Pt2 S6 Ti1 (R$\bar{3}$, #148), at 3 GPa | HSE06+D3 | calculated E$_{gap}$ 1.2 eV
Pd2 Si1 (I4/mmm, #139), strained +2.25% in shear between [100] and [001] | GGA-PBEsol (remark: doubtful) | average band velocity magnitude at E$_{F}$ 7.891 10⁵ m/s